Simulation summary

Within PET-OMat-S (machine-learned potential), Co2SSe in I-42d (remark: without LO-TO splitting) is found to have a highest phonon wavenumber at q = 0 (without LO–TO splitting) of 409 1/cm.